When the asymmetric 27.8° grain boundary (2 -8 7)/(-10 4 1) (Σ13) in L12 Al3Lu is calculated with r²SCAN (remark: a lower structure may exist), the r_max of the interstitial voids (to the nearest nucleus) is 2.42 Å.